formula	system	method	minimum Cl-Si-N angle [°]	widest Cl–Si–N angle [°]	N–Si–N interatomic angle [°]
gaseous SiCl3(iPr-amd)⁺	doublet, cation of: trichloro(N,N'-diisopropylacetamidinato)silane	ωB97X-D3(BJ)	87	163	64